Computed values

LAK on r2SCAN geometries run on low-density amorphous structure of InGaZnO4 at 4.75 grams per cubic centimetre, O atom (bonded to 1 In and 2 Zn at 1.90 to 2.08 Å), defect-free quenched configuration #3 (remark: such values missed their lab check; a learned potential made the glass) finished: nuclear quadrupole coupling constant C_Q of ¹⁷O = 3.86 MHz